DFT results

* clean InP(110), reaction H2S(g) → SH* + H* (dissociative adsorption; SH goes to the In atom and H to the P atom) at two bonded surface atoms (bare In and bare P), 1.47 nm² cell: rev-vdW-DF2//r2SCAN+rVV10 (remark: r2SCAN+rVV10 missed its lab check on barriers) activation energy from the adsorbed state 0.84 eV, ΔETS (vs. separated reactants) 0.02 eV, activation barrier for the reverse reaction 1.06 eV
* Cl-terminated Si(100)-(2×1) (one Cl per dimer atom), etch step (*Ge)2(*SiCl)SiCl + HCl(g) → (*Ge)(*SiCl)SiCl2 + *GeH (HCl breaking the Si-Ge back bond; Ge in place of two of the site's Si neighbours), lateral cell size: 1.18 nm²: HSE06-D3(BJ)//r2SCAN+rVV10 (remark: r2SCAN+rVV10 missed its lab check on barriers) activation energy from the adsorbed state 1.75 eV, ΔETS vs. isolated reactants 1.59 eV, reverse barrier height 1.27 eV, overall energy barrier (largest rise from any state to a later one) 1.75 eV
* Ge(110):H (1 H per top Ge), etch step (*Ge)(*GeH)2GeF + HCl(g) → (*Ge)(*GeH)GeClF + *GeH2 (HCl breaking the Ge-Ge chain bond), lateral cell size: 1.36 nm²: HSE06-D3(BJ)//r2SCAN+rVV10 with a ωB97M-V cluster correction (remark: r2SCAN+rVV10 missed its lab check on barriers) activation energy from the adsorbed state 2.32 eV, ΔETS vs. isolated reactants 2.01 eV, reverse barrier height 1.68 eV
* methylated amorphous SiO2 (a model of SiOCH), with 2.8 Si-CH3 and 1.4 OH per nm², reaction O-H* + Hf(MeCp)2Me(OMe) → O-Hf(MeCp)2Me* + MeOH (Hf(MeCp)2Me(OMe) = methoxo(methyl)bis(methylcyclopentadienyl)hafnium), 1.45 nm² cell: optB88-vdW//r2SCAN+rVV10 (remark: r2SCAN+rVV10 missed its lab check on barriers; one patch of a glass that a learned potential made; the slab may have a lower form) activation barrier from the adsorbed state 0.53 eV, saddle-point energy relative to the isolated reactants -0.79 eV
* amorphous HfO₂ with 6.7 OH/nm², reaction O-H* + HfCpCl3 → O-HfCl3* + CpH (HfCpCl3 = trichloro(cyclopentadienyl)hafnium), 1.19 nm² periodic slab model: optB88-vdW//r2SCAN+rVV10 (remark: r2SCAN+rVV10 missed its lab check on barriers; one patch of a glass that a learned potential made) activation barrier from the adsorbed state 1.03 eV, saddle-point energy relative to the isolated reactants -1.17 eV
* hydroxylated α-Al2O3(0001), with 15.3 bridging OH per nm², reaction O-AlMe(OiPr)* → O-AlHMe* + Me2C=O (β-hydride elimination; following O-H* + AlMe2(OiPr) → O-AlMe(OiPr)* + CH4; the grafted Al is bonded to one O and one OH of the surface), 1.37 nm² cell: HSE06-D3(BJ)//r2SCAN+rVV10 (remark: not checked against measurements; a lower path may exist) E_act 2.42 eV, reverse barrier from the adsorbed products 0.55 eV, overall energy barrier including desorption (largest rise from any state to a later one) 2.54 eV
* pristine TiN(100), reaction [C5H9O2]* + Ru(EtCp)2 → EtCp* + [C5H9O2]Ru(EtCp)* (Ru(EtCp)2 = bis(ethylcyclopentadienyl)ruthenium) at a full inhibitor layer of pivalic acid (bound by tBuCOOH → C5H9O2* + ½ H2; 3.9 per nm²), 1.78 nm² periodic slab model: r2SCAN+rVV10 (remark: not checked against measurements; from a constrained structure, not a true saddle; its electronic state is in doubt; the reference layer relaxed to a lower form) activation barrier from the adsorbed state 10.24 eV
* clean GaN(10-10), etch step (*Cl)2(*N)GaCl → the surface without it + GaCl3(g) (GaCl3 leaving; once the site has reacted with 3 Cl2), lateral cell size: 0.99 nm²: r2SCAN+rVV10 (remark: not checked against measurements; it's only for a move to another site; the saddle may be that of another motion) forward barrier height ΔE‡ 0.79 eV, ΔE‡_rev (from an intermediate) 1.82 eV, overall energy barrier (largest increase from any state to a subsequent one, including desorption) 3.09 eV
* otherwise clean Si₀.₅Ge₀.₅(001)-(2×1) strained to the Si lattice constant (−2.0%), reaction SiH2* → SiH* + H* (decomposition of an adsorbed fragment; the group's H moves to a surface Si atom that is two bonds from its site) bridging the two atoms of one dimer (Si and Si), 2.36 nm² simulation cell: r2SCAN+rVV10 (remark: this method missed its lab check on barriers; one random arrangement of the alloy) E_act 1.14 eV, activation energy of the reverse reaction 1.02 eV
* amorphous Si3N4 with 4.3 NH2 and 4.3 NH per nm², reaction N-H* + CoCp(CO)2 → N-Co(CO)2* + CpH (CoCp(CO)2 = dicarbonyl(cyclopentadienyl)cobalt), 1.16 nm² cell: r2SCAN+rVV10 (remark: this method missed its lab check on barriers; its edge-sharing tetrahedra may be unusually reactive; one patch of a glass that a learned potential made; the slab has a lower form) activation barrier from the adsorbed state 1.77 eV, saddle-point energy relative to the isolated reactants 1.02 eV
* bare Mo(110) slab, reaction MoOCl4 → MoOCl3* + Cl* at a full inhibitor layer of butylphosphonic acid (bound by BuPO3H2 → PC4H10O3* + ½ H2; 5.9 per nm²), 1.54 nm² periodic slab model: r2SCAN+rVV10 (remark: not checked against measurements; from a constrained structure, not a true saddle; the adsorbed precursor is ionized, so this holds only at about one per cell) activation barrier from the adsorbed state 7.02 eV
* bare Cu(111) slab, reaction C2H5O* → C2H5* + O* at a full inhibitor layer of ethanol (bound by EtOH → C2H5O* + ½ H2; 4.7 per nm²), 1.48 nm² periodic slab model: RPBE//r2SCAN+rVV10 (remark: r2SCAN+rVV10 missed its lab check on layers' densities and losses) ΔE‡ 1.69 eV